We ran DFT (PBEsol) on Au6InBi5 (R32) and found that its DOS within ~0.4 eV of EF is 0.399 states/eV per atom and its highest phonon frequency at q = 0 for the cell used in the calculation is 157.4 1/cm.